Computed values

We ran transition-state theory on r²SCAN+rVV10 on Si(NCO)4 adsorbed on a full inhibitor layer of aniline (bound by aniline → C6H6N* + ½ H2; 5.4 per nm²) on clean copper (111) surface (in-plane cell area 1.48 nm², pressure of the gas 10 Pa) (remark: not checked against measurements; with estimated vibrations) and found that its log10 of the fractional coverage of physisorbed or chemisorbed intact molecules in equilibrium with the gas at 250 °C, not counting reactions is -10.3.

When triisobutylaluminium adsorbed on a full inhibitor layer of (dimethylamino)trimethylsilane (bound by SiMe3(NMe2) + H* → SiC3H9* + C2H7N; 0.7 per nm²) on SiOCH model surface of methylated a-SiO2 (2.8 Si-CH3/nm², 1.4 OH/nm²) (in-plane cell area 1.45 nm², pressure of the gas 10 Pa) is calculated with transition-state theory on HSE06-D3(BJ)//r²SCAN+rVV10 (remark: not checked against measurements; one patch of a glass that a learned potential made; the slab may have a lower form; with estimated vibrations), the log10 of the fractional coverage of physisorbed or chemisorbed intact molecules in equilibrium with the gas at 250 °C, not counting reactions is -6.9.

We ran transition-state theory on ωB97M-V//r²SCAN+rVV10 on bis(ethylcyclopentadienyl)ruthenium adsorbed on a full inhibitor layer of (dimethylamino)trimethylsilane (bound by SiMe3(NMe2) + H* → SiC3H9* + C2H7N; 3.1 per nm²) on surface-hydroxylated (-111)-oriented monoclinic HfO2 carrying 2.3 terminally bound and 2.3 bridged OH per nm² (in-plane cell area 1.31 nm², pressure of the gas 10 Pa) (remark: not checked against measurements; crowded by its periodic images; with estimated vibrations) and found that its log10 of the fractional coverage of physisorbed or chemisorbed intact molecules in equilibrium with the gas at 250 °C, not counting reactions is -7.8.

When tricarbonyl(cycloheptatriene)molybdenum adsorbed on a full inhibitor layer of ethanol (bound by EtOH → C2H5O* + ½ H2; 6.7 per nm²) on clean tungsten (110) surface (in-plane cell area 1.48 nm², pressure of the gas 10 Pa) is calculated with transition-state theory on rev-vdW-DF2//r²SCAN+rVV10 (remark: not checked against measurements; with estimated vibrations), the log10 of the fractional coverage of physisorbed or chemisorbed intact molecules in equilibrium with the gas at 250 °C, not counting reactions is -9.9.

We ran transition-state theory on rev-vdW-DF2//r²SCAN+rVV10 on (cyclopentadienyl)tris(dimethylamido)hafnium adsorbed on TiN(111), with a full layer of NH in the places of the next N (0.93 nm² cell, gas at 10 Pa) (remark: not checked against measurements) and found that its log10 of the fractional coverage of physisorbed or chemisorbed intact molecules in equilibrium with the gas at 250 °C, not counting reactions is -8.6.

We ran transition-state theory on optB88-vdW//r²SCAN+rVV10 on bis(cyclopentadienyl)ruthenium adsorbed on Ru(0001) precovered with one monolayer of H in threefold fcc hollows (in-plane cell area 1.01 nm², pressure of the gas 10 Pa) (remark: not checked against measurements; another reaction may be faster) and found that its log10 of the fractional coverage of physisorbed or chemisorbed intact molecules in equilibrium with the gas at 250 °C, not counting reactions is -6.4.

We ran transition-state theory on optB88-vdW//r²SCAN+rVV10 on MoF6 adsorbed on a full inhibitor layer of bis(dimethylamino)dimethylsilane (bound by SiMe2(NMe2)2 → SiC6H17N2* + ½ H2; 2.0 per nm²) on clean molybdenum (110) surface (in-plane cell area 1.54 nm², pressure of the gas 10 Pa) (remark: not checked against measurements; the adsorbed precursor is ionized, so this holds only at about one per cell; with estimated vibrations) and found that its log10 of the fractional coverage of physisorbed or chemisorbed intact molecules in equilibrium with the gas at 400 °C, not counting reactions is 0.0.